Calculated properties

baddeleyite-type hafnium(IV) oxide, N(O)–F(O) center, q = -1, S = 1/2, 4-fold and 3-fold coordinated O sites with mean Hf–O distances of 2.20 and 2.08 Å, approximate C1 symmetry
functional: DFT-HSE06
net spin on all the F atoms: 0.01 electrons
net spin on all the Hf atoms: 0.64 electrons
net spin on all the N atoms: 0.00 electrons
net spin on all the O atoms: 0.35 electrons